First-principles data

monoclinic Ca<sub>11</sub>Si<sub>2</sub>N<sub>10</sub> in Cm, spin polarization neglected | r²SCAN | volume: 17.6 Å³/atom
CuAgP4 in Pc | r²SCAN | volume: 17.7 Å³/atom